- formation of HfCl₃ and SiH₃Cl from HfCl₄ and SiH₃ via gas-phase abstraction: ωB97X-D3(BJ) first reactant's reacting Hf–Cl bond length 2.31 Å, Hf-Cl Mayer BO (reacting bond, reactant 1) 1.17, q(Hf) (Hirshfeld, reactant 1) 0.66 e
- gas-phase reaction HfCp2Cl2 + cyclo[CH2SiH2CH2SiH2] → Hf(CH2SiH2CH2SiH2Cl)Cp2Cl, second reactant: a molecular model of a carbosilane ring of two Si; surface modeled: a low-k organosilicate: ωB97X-D3(BJ) separation in the product of the hafnium and chlorine atoms whose bond was cleaved 5.69 Å, Mayer bond order (MBO) of the cleaved Hf–Cl bond in the product 0.00, length of the newly formed Hf–C bond in the product 2.26 Å, Mayer bond order of the new Hf-C bond in the product 0.97, length of the newly formed Si–Cl bond in the product 2.07 Å, Mayer bond order of the new Si-Cl bond in the product 1.08
- transition state (HfCl₄ + Si(OH)(NH₂)₃ → Hf(OSi(NH₂)₃)Cl₃ + HCl, gas phase), singlet path; second reactant: a molecular model of a silanol on nitride; surface modeled: silicon nitride: ωB97X-D3(BJ) (remark: another of the model's groups binds in the highest saddle, which may lie too low) bond-breaking Hf···Cl distance 2.81 Å, Mayer bond order of the breaking Hf–Cl bond 0.37, bond-breaking H···O distance 1.51 Å, Mayer bond order of the breaking H–O bond 0.16, length of the forming Hf–O bond 2.08 Å, Mayer bond order of the incipient Hf···O bond 0.72
- gaseous HfCl3(NMe2)⁺, doublet, cation of: trichloro(dimethylamido)hafnium: ωB97X-D3(BJ) distance from central Hf to ligand Cl 2.289 Å, distance between Hf and N 2.199 Å, minimum bond angle θ(Cl–Hf–Cl) 114 °, largest Cl–Hf–Cl bond angle 115 °, smallest angle subtended at hafnium by its chlorine and nitrogen neighbours 102 °, largest ∠Cl–Hf–N 105 °